Calculations on Si-substituted ATO-type GaPO₄ in the H form with the DFT code (rVV10) yield a NH₃ binding energy of 144 kJ mol⁻¹, a H₂O binding energy of 86.2 kJ mol⁻¹, a PH₃ binding energy of 66.7 kJ mol⁻¹ and a maximum free sphere diameter Df of 4.1 Å.